Simulation summary

tetragonal (P42/nmc) Hf0.25Zr0.75O2 with uncompensated vacancies on 3.12% of the O sites, stress-free, one quasi-random Zr24Hf8O62 cell; r²SCAN (remark: the same calculation in r2SCAN+rVV10 missed its lab check); mean static permittivity (at fixed strain) 61.9; lowest principal static permittivity (at fixed strain) 18.2; middle principal static permittivity (at fixed strain) 82.4; highest principal static permittivity (at fixed strain) 85.0
tetragonal (P42/nmc) HfO2 with Y on 12.5% of the cation sites and compensating vacancies on 3.12% of the O sites, with the dopants clustered on neighbouring sites, stress-free, Hf28Y4O62 cell; r²SCAN+rVV10 (remark: this method missed its lab check; the cell is held, and may deform if free; linear only in small fields; functionals disagree widely); mean static permittivity (at fixed strain) 49.7; lowest principal static permittivity (at fixed strain) 20.4; middle principal static permittivity (at fixed strain) 51.8; highest principal static permittivity (at fixed strain) 76.8
polar orthorhombic (Pca21) HfO2 with Ti on 6.25% of the cation sites, (111) film at -1% biaxial strain, one quasi-random Hf30Ti2O64 cell; r²SCAN+rVV10 (remark: not checked against measurements); mean static permittivity (at fixed strain) 21.9; static permittivity normal to the film (at fixed strain) 22.8; mean optical permittivity 4.88; static permittivity along the long axis a (at fixed strain) 19.7; static permittivity along b (at fixed strain) 23.9; static permittivity along the polar axis c (at fixed strain) 22.3
monoclinic (P21/c) HfO2 with Al on 12.5% of the cation sites, Si on 6.25% of the cation sites and compensating vacancies on 3.12% of the O sites, stress-free, one quasi-random Hf26Al4Si2O62 cell; PBEsol; mean static permittivity (at fixed strain) 18.1; lowest principal static permittivity (at fixed strain) 16.0; middle principal static permittivity (at fixed strain) 18.5; highest principal static permittivity (at fixed strain) 19.9
polar Pca2₁ phase of Hf0.5Zr0.5O2 with 18.8 cat.% Ti, stress-free, one quasi-random Hf13Zr13Ti6O64 cell; r²SCAN; mean static permittivity (at fixed strain) 31.4; static permittivity along the long axis a (at fixed strain) 23.9; static permittivity along b (at fixed strain) 35.1; static permittivity along the polar axis c (at fixed strain) 35.3
perovskite SrTiO3:Ba (4 Ba_Sr per 8 f.u.), one quasi-random cell, (111) film at +2% biaxial strain, space group Cc, pseudocubic axes a ≤ b ≤ c, single domain at 0 K and fixed strain; PBEsol (remark: the same calculation in r2SCAN+rVV10 missed its lab check; for one orientation of the dopants; the cell is polar, so this may be a frozen ferroelectric's response; omits the quantum motion that keeps real SrTiO3 non-polar); mean static permittivity 61.7; static permittivity normal to the film 57.7; static permittivity along a 52.3; static permittivity along b 66.3; static permittivity along c 66.3
monoclinic P21/c ZrO2 doped with 6.25% Ce on the cation sites, clamped to the polar phase's (001) plane at 0% biaxial strain, in its own lowest orientation, one quasi-random Zr30Ce2O64 cell; PBEsol (remark: not checked against measurements); mean static permittivity (at fixed strain) 21.5; static permittivity normal to the film (at fixed strain, with its long axis along the film's normal and its twofold axis in the film's plane) 18.0; mean optical permittivity 5.47; lowest principal static permittivity (at fixed strain) 17.7; middle principal static permittivity (at fixed strain) 22.8; highest principal static permittivity (at fixed strain) 24.0
polar orthorhombic (Pca21) Hf0.5Zr0.5O2 with Be on 3.12% of the cation sites and compensating vacancies on 1.56% of the O sites, (001) film at +2% biaxial strain, one quasi-random Zr16Hf15BeO63 cell; PBEsol (remark: not checked against measurements); mean static permittivity (at fixed strain) 26.4; static permittivity normal to the film (at fixed strain) 26.9; mean optical permittivity 5.21; static permittivity along the long axis a (at fixed strain) 22.0; static permittivity along b (at fixed strain) 30.1; static permittivity along the polar axis c (at fixed strain) 26.9